First-principles data

crystal, symmetry, system, functional, result
NaScI₄, -, two-dimensional crystal, RPBE, computed E_g^dir 1.746 eV
GeSi2O6, C222, -, LAK, computed E_g^dir 5.102 eV
trigonal BaGaGeH, #156, -, PBE, mean atomic volume 21.7 A^3/atom
trigonal AuPd₂, #164, -, LDA, density of states at the Fermi energy 1.532 states/eV per atom; Fermi velocity averaged over the Fermi surface 2.861 10⁵ m/s